| Crystal | Space group | System | Functional | Remark | Result |
|---|---|---|---|---|---|
| YCu3Ge | P4mm, No. 99 | - | DFT-PBEsol | - | ρλ figure of merit for basal-plane transport 11.12 10⁻¹⁶ Ω m²; ρ0 × λ (∥ c) 10.43 10⁻¹⁶ Ω m²; Poisson's ratio from the Hill-averaged bulk and shear moduli 0.315; aggregate compressional wave velocity VP 4.947 km/s; aggregate shear-wave velocity VS 2.572 km/s; elastic-constant Debye temperature TD 340.7 K |
| HfTiGa2 | P4/mmm, No. 123 | - | DFT-PBEsol | - | ρλ figure of merit for basal-plane transport 8.314 10⁻¹⁶ Ω m²; ρ0 × λ (∥ c) 12.10 10⁻¹⁶ Ω m² |
| RhCu2Al | P4/mmm, No. 123 | - | DFT-r2SCAN | - | ρλ figure of merit for basal-plane transport 10.29 10⁻¹⁶ Ω m²; ρ0 × λ (∥ c) 26.07 10⁻¹⁶ Ω m² |
| Pt2AuCu | P4/mmm, No. 123 | - | DFT-r2SCAN | - | ρλ figure of merit for basal-plane transport 6.841 10⁻¹⁶ Ω m²; ρ0 × λ (∥ c) 10.67 10⁻¹⁶ Ω m² |
| HfZr3Cu2 | P4mm, No. 99 | - | DFT-PBEsol | - | ρλ figure of merit for basal-plane transport 14.19 10⁻¹⁶ Ω m²; ρ0 × λ (∥ c) 24.25 10⁻¹⁶ Ω m²; Poisson's ratio from the Hill-averaged bulk and shear moduli 0.315; aggregate compressional wave velocity VP 4.691 km/s; aggregate shear-wave velocity VS 2.438 km/s; elastic-constant Debye temperature TD 306.9 K |
| Pt3Ag | P4/mmm, No. 123 | - | DFT-r2SCAN | - | ρλ figure of merit for basal-plane transport 5.486 10⁻¹⁶ Ω m²; ρ0 × λ (∥ c) 9.818 10⁻¹⁶ Ω m² |
| Zr2NbRh | P4/mmm, No. 123 | in the Zr2NbAu lattice | DFT-PBEsol | - | ρλ figure of merit for basal-plane transport 7.728 10⁻¹⁶ Ω m²; ρ0 × λ (∥ c) 10.29 10⁻¹⁶ Ω m² |
| Cu3Pt | I4/mmm | - | DFT-r2SCAN | - | ρλ figure of merit for basal-plane transport 10.22 10⁻¹⁶ Ω m²; ρ0 × λ (∥ c) 8.477 10⁻¹⁶ Ω m² |
| PtCu2 | I4/mmm, No. 139 | - | DFT-r2SCAN | - | ρλ figure of merit for basal-plane transport 7.416 10⁻¹⁶ Ω m²; ρ0 × λ (∥ c) 10.32 10⁻¹⁶ Ω m² |
| VZn2 | P6/mmm, No. 191 | - | DFT-r2SCAN | not the ground state; doubtful | ρλ figure of merit for basal-plane transport 46.55 10⁻¹⁶ Ω m²; ρ0 × λ (∥ c) 8.926 10⁻¹⁶ Ω m² |
| Hf3AuCu2 | P4/mmm, No. 123 | - | DFT-PBEsol | - | ρλ figure of merit for basal-plane transport 10.85 10⁻¹⁶ Ω m²; ρ0 × λ (∥ c) 23.70 10⁻¹⁶ Ω m²; Poisson's ratio from the Hill-averaged bulk and shear moduli 0.419; aggregate compressional wave velocity VP 3.620 km/s; aggregate shear-wave velocity VS 1.352 km/s; elastic-constant Debye temperature TD 177.1 K |
| MgAuCu2 | I-4m2, No. 119 | - | DFT-r2SCAN | - | ρλ figure of merit for basal-plane transport 8.492 10⁻¹⁶ Ω m²; ρ0 × λ (∥ c) 7.722 10⁻¹⁶ Ω m² |